DFT results

Crystal & Space group & Functional & Result \\
\hline
rhombohedral SrCu₂Ga & R-3m & r2SCAN & a-axis plasma energy 7.0 eV; ω_p (E ∥ c) 2.4 eV \\
rhombohedral Ba₂IrCu & R3m & PBEsol + spin-orbit coupling & plasma frequency 1.9 eV; rms electron speed at E_F 0.37 ×10⁶ m/s; Allen–Dynes logarithmically averaged phonon energy 8.3 meV; ħω̄_2 12 meV; λ⟨ω²⟩ 12 meV²; phonon energy at which the cumulative electron-phonon coupling λ(ω) reaches half its total 9.1 meV \\
YCu2Si2 & I4/mmm & r2SCAN & plasma frequency 5.1 eV; rms electron speed at E_F 0.82 ×10⁶ m/s; Allen–Dynes logarithmically averaged phonon energy 22 meV; ħω̄_2 28 meV; λ⟨ω²⟩ 180 meV²; phonon energy at which the cumulative electron-phonon coupling λ(ω) reaches half its total 19 meV \\
L12 TaIr3 & Pm-3m & r2SCAN & plasma frequency 5.4 eV; rms electron speed at E_F 0.78 ×10⁶ m/s; Allen–Dynes logarithmically averaged phonon energy 19 meV; ħω̄_2 19 meV; λ⟨ω²⟩ 77 meV²; phonon energy at which the cumulative electron-phonon coupling λ(ω) reaches half its total 20 meV \\
LaMgSi2 & I41/amd & r2SCAN & plasma frequency 3.1 eV; rms electron speed at E_F 0.63 ×10⁶ m/s; spin-summed density of states at the Fermi energy 0.20 per eV per atom; electron-phonon coupling parameter λ_ep 0.25; electron–phonon transport coupling constant λ_tr 0.25; phonon energy at which the cumulative transport electron-phonon coupling reaches half its total 21 meV \\
hexagonal Y₃Mg₃PdCu₂ & P-62m & r2SCAN & plasma frequency 3.7 eV; rms electron speed at E_F 0.35 ×10⁶ m/s; spin-summed density of states at the Fermi energy 0.92 per eV per atom; electron-phonon coupling parameter λ_ep 0.55; electron–phonon transport coupling constant λ_tr 0.55; phonon energy at which the cumulative transport electron-phonon coupling reaches half its total 12 meV \\
orthorhombic CaCu₄Al & Cmmm & r2SCAN & plasma frequency 6.9 eV; rms electron speed at E_F 0.78 ×10⁶ m/s; spin-summed density of states at the Fermi energy 0.46 per eV per atom; electron-phonon coupling parameter λ_ep 0.34; electron–phonon transport coupling constant λ_tr 0.35; phonon energy at which the cumulative transport electron-phonon coupling reaches half its total 16 meV \\
LuPtIn & P-62m & r2SCAN & a-axis plasma energy 3.3 eV; ω_p (E ∥ c) 5.5 eV \\
tetragonal LaIr₂GeSi & I4mm & r2SCAN & plasma frequency 4.1 eV; rms electron speed at E_F 0.63 ×10⁶ m/s; Allen–Dynes logarithmically averaged phonon energy 17 meV; ħω̄_2 22 meV; λ⟨ω²⟩ 120 meV²; phonon energy at which the cumulative electron-phonon coupling λ(ω) reaches half its total 15 meV \\
FeB-type ZrGe & - & r2SCAN & a-axis plasma energy 2.3 eV; plasma frequency along the b axis 2.3 eV; ω_p (E ∥ c) 2.5 eV \\
hexagonal Hf₂S & P6₃/mmc & r2SCAN & a-axis plasma energy 3.0 eV; ω_p (E ∥ c) 3.0 eV \\
orthorhombic Cu₂GeTe₃ & Imm2 & PBEsol + spin-orbit coupling & a-axis plasma energy 1.7 eV; plasma frequency along the b axis 1.4 eV; ω_p (E ∥ c) 1.4 eV \\